cubic zinc telluride (F-43m), 1/2[1-10](111) slip, shuffle plane, p-type with a carrier density of 10×10²⁰ cm⁻³ by HSE06 on r2SCAN geometries (remark: not checked against measurements) => unstable stacking fault energy γ_usf with in-plane relaxation also allowed 634 mJ/m²